Calculated properties

Q: What does DFT (PBEsol) give for LuCuO2 in #166 ((10-10)-plane biaxial strain: +2%, cell clamped out of plane) (remark: without LO-TO splitting)?
A: The ω_max(Γ) is 641 1/cm.

Q: What does hybrid DFT (HSE06) give for TiNbSnC in #187?
A: The D(E) averaged from about 0.2 eV below to about 0.2 eV above E_F is 0.472 states/eV per atom.

Task: estimate the DFT (PBEsol) result for ordered AlAs0.5Sb0.5 in #156 (under biaxial strain of -0.5% in the (0001) plane).
Answer: cell volume per atom 26 Å^3/atom

Task: estimate the vdW-DF2 result for MgPtGa3 in I4mm.
Answer: cell volume per atom 21 Å^3/atom